PET-OMat-S (machine-learned potential) run on Sn3Si11 in I-4m2 finished: mean atomic volume = 23 Å3/atom